Calculated properties

[rev-vdW-DF2] p(2×2) asymmetric-dimer phase of bare Si(100), band of the antisymmetric C-H stretch of CH3 bonded to N (the higher in wavenumber of 2 such; 2 modes per cell) at the reacting site after the step SiMe3(NMe2) → SiMe3* + NMe2*, 1.2 nm² cell (remark: the product may have lower forms): intensity-weighted average harmonic wavenumber = 2994 cm⁻¹